Simulation summary

DFT-r2SCAN predicts that ScPt5P (P4/mmm) has an atomic volume of 15.5 Å³ per atom.

DFT-PBEsol predicts that RbTlO2 (R-3m) (on the lattice of RbLaO2) has an electron effective mass m* of 0.23 m0.

DFT-PBEsol gives SrLaAu2Sb2 (P-3m1) (remark: without LO-TO splitting) a highest phonon wavenumber at q = 0 (without LO–TO splitting) of 163 1/cm.

DFT-PBEsol gives FeCo3Ni2Zn2N2 (Fmmm) an atomic volume of 10.1 Å³ per atom.

MS1 gives ErPdSn (P-62m) a magnetic moment of 0.99 μB/atom.

DFT-HSE06 gives CdBi4Sb4Se (R3m) (same cell size and shape as CdIn4Sb4Se) a calculated band gap of 0.00 eV.

SevenNet-l3i5 (machine-learned potential) gives WNi3 (P6_3/mmc) a θ_D from the mean sound velocity of 332.6 K.

DFT-HSE06 predicts that RbNaO (R-3m) has an electron effective mass m* of 0.50 m0.

PET-OMat-S (machine-learned potential) gives ordered LiAl0.5Ga0.5I4 (C2) a compression modulus of 4 GPa.

DFT-r2SCAN predicts that HfSnO4 (C2/c) (-0.75% biaxial strain in the (100) plane) (remark: without LO-TO splitting) has a highest phonon wavenumber at q = 0 (without LO–TO splitting) of 754 1/cm.

PET-OMat-S (machine-learned potential) gives Sr2Co3O5 (Immm) an atomic volume of 13.1 Å³ per atom.

rVV10 predicts that Hf3S2Se3Te (P3m1) ((0001) in-plane biaxial strain of -2.4%) has a lowest ω_opt(Γ) (< 0 if imaginary) of 17.76 1/cm.